Computed values

unsupported (011) nanosheet comprising 8 cationic layers of orthorhombic Pca21-Hf0.5Zr0.5O2, bare slab strained biaxially to +1.5%, with c as the polar axis and Hf planes alternating with Zr planes
functional: HSE06 on r2SCAN+rVV10 geometries
remark: not checked against measurements; it may have no barrier to the lower form; only metastable
E_vac(P+ face) − E_vac(P− face): -1.79 eV

substrate-free ultrathin HfO2 film (polar orthorhombic Pmn21 parent phase, (011) orientation, 5 cation layers), ε_∥ = +1.5% (biaxial), both faces clean, (hkl) in the 3.4 × 5.1 × 3.8 Å setting
functional: r2SCAN+rVV10
remark: not checked against measurements; it may have no barrier to the lower form; only metastable
E_vac(P+ face) − E_vac(P− face): 0.00 eV